Calculated properties

Within HISS, a near-interface V_O for SiO2 on polar 4H-SiC faces, model 3 (1.9 Å into the amorphous SiO2 from interface 1, the Si face, (0001), of 4H-SiC against SiO2, total charge 0, reaction: Si-Si + H2 → Si-H + H-Si) (remark: one path at one site in one model; not checked against measurements) is found to have an energy of the transition state relative to the neutral site alone and H2 in the gas of 2.02 eV and an energy of the final state relative to the neutral site alone and H2 in the gas of -0.92 eV.
the aqueous cleavage of the Si-O bond of Si(OSiH3)F2-OSiH3 (a cluster model of SiO2) by F⁻ (2 further explicit waters, etchant at 1 mol/L, associative path) was studied in ωB97M-V/C-PCM//B3LYP-D4 (remark: this method missed its lab check; the change with temperature is unreliable), where its log10 of the Eyring rate per bond in s⁻¹ (80 °C, 1 mol/L of etchant) equals 3.2.
Within rev-vdW-DF2, O loss from MoO2Br2* to give MoOBr2* and O* on the Si-terminated (110) facet of Mo3Si already carrying 7.4 Cl adatoms per nm² (1.35 nm² cell) (remark: the saddle has no imaginary mode on a rigid slab; the layer rearranges into a higher form than its reference, and a lower one may exist) is found to have a Mo-O distance in the transition state (breaking bond) of 2.38 Å, a net Bader charge on the adsorbate in the transition state of -2.43 e and a zero-point correction to the forward barrier of -0.01 eV.
F_O–Sr_Hf in ZrHfO4 in Pc, monoclinic (polar orthorhombic phase, Hf and Zr in alternate (001) planes, charge 0, spin 1/2, on the O site with 2 Hf and 1 Zr at a mean 2.11 Å, about C1 symmetry) was studied in r2SCAN on HSE06 geometries (remark: this charge is never the stable one; the defect's images may have set the spin's place), where its net spin on all the F atoms equals 0.00 electrons, its net spin on all the Hf atoms equals -0.02 electrons, its net spin on all the O atoms equals 1.03 electrons, its net spin on all the Sr atoms equals 0.01 electrons and its net spin on all the Zr atoms equals -0.01 electrons.
the reaction Al(N(CH3)2)(Cp)* → Al(Cp)* + N(CH3)2* on Al/Cu-terminated η2-CuAl(001) (axes b < c < a) was studied in RPBE//rev-vdW-DF2 (remark: this method puts whole depositions too far uphill), where its reaction energy (each species adsorbed separately) equals 0.16 eV.
CH3OH(ads) → CH3O(ads) + H(ads) on Ir(211) at a CH2CHCH2 precoverage of 1.8 nm⁻² (1.09 nm² cell) was studied in r2SCAN+rVV10//rev-vdW-DF2 (remark: not checked against measurements), where its reaction energy (each species adsorbed separately) equals -0.87 eV.
the oxygen vacancy with 2 neighboring O replaced by 2 N near the interface between amorphous SiO2 and amorphous InGaZnO4 (model 2) (6.6 Å into the amorphous InGaZnO4 from interface 1) was studied in r²SCAN (remark: one site in one model; a metastable level in HSE06; the glass itself may hold the carrier; involves a charge at which two N have bonded as N2 or its anion; includes a wider rearrangement of the stack; an unsure charge correction; the same calculation in HSE06 missed its lab check), where its transition level above valence band of amorphous InGaZnO4 (+5/+4) equals 1.45 eV and its transition level above valence band of amorphous InGaZnO4 (+4/+3) equals 1.46 eV.
Within RPBE at r2SCAN's lattice, interstitial H in zinc-blende GaSb in F-43m (charge +1, C3v symmetry, local vibrational mode: the highest of 2, mainly a stretch of Sb-H) (remark: rough, as the stretch pulls hard on its neighbours) is found to have a harmonic wavenumber (64-site cell, one k-point) of 1716 cm-1.
An O atom (bonded to 1 In, 1 Ga and 1 Zn; 3.53 Å from the defect) at an O vacancy holding two H (charge +2; as one H on metal and a hydroxyl; the missing O was bonded to 1 In, 1 Ga and 2 Zn; nearest metals Zn at 1.9 Å, Zn at 2.0 Å, Ga at 2.2 Å, In at 2.4 Å and Ga at 3.5 Å) in amorphous In-Ga-Zn oxide (In:Ga:Zn = 1:4:1) was studied in HSE06 on r2SCAN geometries (remark: such values missed their lab check; a learned potential made the glass; the structure isn't a minimum in HSE06), where its quadrupole coupling C_Q of ¹⁷O equals 5.81 MHz.
Within HISS, V_O defect in the interface region of HfO2 on GaAs(110) (2.0 Å into the amorphous HfO2 from interface 1, the upper (110) face of GaAs against HfO2, at a site bonded to 3 Hf) (remark: one site in one model; a lower structure may be missing; the same calculation in HSE06 missed its lab check) is found to have a transition level above valence band of GaAs (+2/+1) of 0.37 eV.
Within PBEsol on r2SCAN geometries, dissolved Fe in WC in P-6m2 (rich limits set by the pure elements or spontaneous vacancies, ignoring other compounds) (remark: the same calculation in r2SCAN missed its lab check; this route is in doubt) is found to have an equilibrium activation energy of diffusion by C vacancies, from its most stable site (W-rich) of 7.75 eV and an equilibrium activation energy of diffusion by C vacancies, from its most stable site (C-rich) of 9.22 eV.
An O atom (bonded to 2 In and 1 Ga at 1.85 to 2.13 Å) (the lower in coupling of 2 such) in amorphous indium gallium oxide with an atomic In:Ga ratio of 3:1 (defect-free, quenched sample 6) was studied in LAK on r2SCAN geometries (remark: such values missed their lab check; a learned potential made the glass), where its quadrupole coupling C_Q of ¹⁷O equals 4.57 MHz.
Within r²SCAN, La,Sc-codoped polar orthorhombic (Pca2_1) ZrO2 with La on 3.12% and Sc on 3.12% of the cation sites and compensating vacancies on 1.56% of the O sites (stress-free, one quasi-random Zr30LaScO63 cell) (remark: not checked against measurements) is found to have a lattice constant a of 5.293 Å, a lattice constant b of 5.079 Å and a lattice constant c of 5.120 Å.
Within r2SCAN+rVV10, the etch step (*Ge)GeF3 → *GeF + GeF2(g) (GeF2 leaving; once the site has reacted with 2 HF) on Ge(110), with one H on each top Ge atom (1.36 nm² cell) is found to have a zero-point correction to the activation barrier of -0.04 eV.
Be_B–C_N in BN in F-43m, cubic (charge -1, spin 1/2, about C3v symmetry) was studied in PBEsol on HSE06 geometries, where its net spin on all the B atoms equals 0.07 electrons, its net spin on all the Be atoms equals 0.14 electrons, its net spin on all the C atoms equals 0.50 electrons and its net spin on all the N atoms equals 0.30 electrons.
antipolar Pbca-ZrO2 with 3.12% of the host cations replaced by magnesium and 6.25% by tantalum (stress-free, one quasi-random Zr29Ta2MgO64 cell) was studied in r2SCAN+rVV10, where its volume per cation site equals 33.36 Å³.
The reaction Sr-O + H2 → Sr-H + H-O of one molecule with one Sr-O bond in SrTiO3 with an amorphous structure (at one 2.48 Å bond picked as typical, with the attacked Sr bonded to 6 O, and the leaving O to 1 Ti and 3 Sr at angles of 99°, 110° and 149° to the bond) was studied in PBE0-D3(BJ) on r2SCAN+rVV10 geometries (remark: the same calculation in r2SCAN+rVV10 missed its lab check on reaction energies; a learned potential made the glass; other bonds change too; the search is unsure in glasses with a metal; reducing the cations instead may be far more favourable; the attacked bond doesn't fully break), where its reaction energy (from the free gas and the empty glass, negative if favourable) equals 0.82 eV.
The ligand transfer O* + SF4 → O-SF3* + F*, which hands F to a top Sc atom (originally bonded to 5 O) on clean bixbyite Sc2O3(111) (1.67 nm² cell) was studied in HSE06-D3(BJ)//r2SCAN+rVV10 (remark: not checked against measurements), where its adsorption energy before reaction (negative if bound) equals -0.99 eV.
Within r²SCAN, a Ga atom (bonded to 5 O; 3.21 Å from the defect) at interstitial H (charge -1; as H on metal; nearest metals In at 1.9 Å, In at 2.0 Å, Ga at 3.2 Å, Ga at 3.2 Å and In at 3.5 Å) in amorphous In-Ga oxide (In:Ga = 1:2) (remark: such values missed their lab check; a learned potential made the glass; usually not the lowest form at this charge; includes a lasting rearrangement of the glass) is found to have a quadrupole coupling C_Q of ⁷¹Ga of 9.3 MHz and a field-gradient asymmetry η of 0.62.
S trapped at a vacancy of Ti in TiAlN2 in I41/amd (S next to 2 N, one Al atom moved from its own site to a site of Ti) was studied in RPBE on rescaled r2SCAN geometries (remark: not checked against measurements; the small cell strains the interstitial, raising its energy; the lone vacancy reconstructs, with one Al atom moved from its own site to a site of Ti), where its binding energy of interstitial S to the vacancy (positive if they attract, without zero-point energy) equals 1.25 eV and its binding energy of interstitial S to the vacancy (positive if they attract, with zero-point energy from r2SCAN) equals 1.25 eV.
niobium cluster (n = 2) on a bare RuAl(110) substrate (lowest form found, unreacted with the surface) was studied in RPBE (remark: the same calculation in r2SCAN+rVV10 missed its lab check), where its binding energy per atom against isolated adatoms (positive if bound) equals -0.25 eV, its energy to detach one atom as an isolated adatom equals -0.49 eV, its energy per atom relative to the bulk metal equals 0.76 eV and its binding energy per atom against free atoms (positive if bound) equals 5.63 eV.
An O atom (bonded to 2 In and 1 Zn; 3.10 Å from the defect) at two interstitial H from a split H2 (charge 0; as one H on metal and a hydroxyl; the metals nearest to either H are Zn at 1.8 Å, In at 2.0 Å, Zn at 2.5 Å, In at 2.6 Å and In at 2.6 Å) in amorphous In-Zn oxide (In:Zn = 2:1) was studied in HSE06 on r2SCAN geometries (remark: such values missed their lab check; a learned potential made the glass), where its quadrupole coupling C_Q of ¹⁷O equals 5.32 MHz.
Within LAK on r2SCAN geometries, an In atom (neighbours O at 2.05, 2.18, 2.20, 2.21, 2.21 and 2.49 Å; nearest metal Ga at 3.11 Å; 4.61 Å from the defect) at an O vacancy (charge +1; the missing O was bonded to 3 Ga; nearest metals Ga at 1.8 Å, Ga at 1.9 Å, Ga at 2.2 Å, Zn at 2.8 Å and Ga at 3.5 Å) in amorphous In-Ga-Zn oxide (In:Ga:Zn = 1:2:1) (remark: not checked against measurements; a learned potential made the glass; the isotropic part lacks core polarization; this form is never the stable one in HSE06) is found to have an isotropic ¹¹⁵In hyperfine coupling of 39.7 MHz, a principal ¹¹⁵In hyperfine value (smallest in size) of 38.8 MHz, a principal ¹¹⁵In hyperfine value (middle in size) of 39.1 MHz and a principal ¹¹⁵In hyperfine value (largest in size) of 41.3 MHz.
Ga_Al–Cu_i in α-Al2O3 in R-3c, rhombohedral (charge 0, spin 1/2, about C3 symmetry, nucleus: Al with 6 O at 1.84 to 1.99 Å, 3.35 Å from the atom with the most spin, mean of 3 alike) was studied in r2SCAN on HSE06 geometries (remark: this charge is never the stable one; the isotropic part lacks core polarization), where its isotropic ²⁷Al hyperfine coupling a equals 4.81 MHz and its axial ²⁷Al hyperfine coupling b (A∥ = a + 2b) equals 0.32 MHz.
Within LC-ωPBE-D3(BJ)/SMD//B3LYP-D4, the aqueous cleavage of the Si-H bond of SiF3-H by OH⁻ with N(CH3)4⁺ (3 further explicit waters, etchant at 1 mol/L, its parts already together, associative path) (remark: this method missed its lab check; in ωB97M-V/SMD it lies below a neighboring minimum, so is no barrier from that side) is found to have a Gibbs energy of the second transition state relative to the separated reactants (Si-O forms, 25 °C) of -47.4 kJ/mol.
The reaction O-H* + Si(OMe)4 + NH3 → O-Si(OMe)3* + MeOH + NH3 (first ligand exchange) on α-cristobalite SiO2(101) surface with 4.9 single silanol groups/nm² (1.63 nm² cell) was studied in RPBE//r2SCAN+rVV10 (remark: not checked against measurements), where its co-adsorption energy of both molecules before reaction (negative if bound) equals -0.26 eV, its reaction energy (from the separated reactants to the separated products) equals -0.05 eV, its reaction energy (from the separated reactants to the separated products, at the best site found) equals -0.22 eV, its reaction energy (from the separated reactants to the adsorbed products, before desorption) equals -0.29 eV and its desorption energy of both gaseous products equals 0.24 eV.
A C atom (in C2H5Ga; bonded to 3 H and C) of the adsorbed product of the step O-H* + O-GaEt2* → (O)2GaEt* + C2H6 (earlier: GaEt3 binds at O-H and loses Et as C2H6) on hydroxylated β-Ga2O3(010) (5.8 terminal OH/nm², 5.8 bridging OH/nm²) (coverage 0.73 per nm²) was studied in r2SCAN ΔSCF on r2SCAN+rVV10 geometries (remark: not checked against measurements; the product may have lower forms), where its core-level C 1s binding-energy shift (relative to C bonded to 3 H and C in gaseous GaEt3) equals -0.95 eV, its initial-state part of the C 1s shift (relative to C bonded to 3 H and C in gaseous GaEt3) equals -0.20 eV and its final-state (screening) part of the C 1s shift (relative to C bonded to 3 H and C in gaseous GaEt3) equals -0.75 eV.
PbTiO3 with the perovskite structure ((110) film at 0% biaxial strain, space group P1, pseudocubic axes a ≤ b, single domain at 0 K and fixed strain) was studied in DFT-LDA (remark: the same calculation in r2SCAN+rVV10 missed its lab check; the cell is polar, so this may be a frozen ferroelectric's response; r2SCAN+rVV10 missed a lab check of how strain shifts anatase's soft mode), where its polarization induced by 1 MV/cm (normal to the film, in the softer sense) equals 15.10 μC/cm² and its energy density stored at 1 MV/cm (normal to the film, in the softer sense) equals 8.14 J/cm³.
Within rev-vdW-DF2, a WSe2-on-WSe2-on-MoSe2 trilayer whose layers occupy AbA, CaC and AbA sites (sites lettered from the bottom, anions in capitals, strained to a common lattice) (remark: not checked against measurements; sensitive to the choice of valence shells) is found to have an interlayer binding energy (per interface) of 22.43 meV/Å².
F on O's site next to Ti on Zr's site in monoclinic ZrO2 in P21/c (charge -1, spin 1, on the O site with 3 Zr at a mean 2.09 Å, about C1 symmetry, nucleus: Ti with 6 O at 2.14 to 2.29 Å and 1 F at 2.20 Å, part of the defect and with the most spin) was studied in PBEsol on HSE06 geometries (remark: not checked against measurements), where its quadrupole coupling eQVzz/h of ⁴⁷Ti equals 18.5 MHz.
Within r2SCAN+rVV10, an N atom (bonded to 2 C and Sn; one of 2 alike) of intact adsorbed Sn(NMe2)4 on bare (111)-oriented aluminum surface (coverage 0.91 per nm²) (remark: partly dissociated, with a bond stretched by over 18%; at best metastable, as a reacted form is lower) is found to have a shortest bond length N-C of 1.44 Å, a longest bond length N-C of 1.45 Å, a bond length N-Sn of 2.07 Å and a height above the adsorbate-free surface's top heavy atom of 4.2 Å.
Within r2SCAN+rVV10, the etch step *Zn + *OH + HF(g) → *Zn-F + H2O(g) (HF turning OH into H2O) on hydroxylated wurtzite ZnO(10-10), with 3.0 terminal OH, 3.0 bridging OH and 3.0 H2O per nm² (1.34 nm² cell) is found to have a highest occupied level of the slab (after the step, with any gaseous product gone, relative to vacuum) of -6.13 eV, a lowest unoccupied level of the slab (after the step, with any gaseous product gone, relative to vacuum) of -4.36 eV and a change in the cell's outward dipole (after the step, with any gaseous product gone, from the surface before the step) of -0.21 e Å.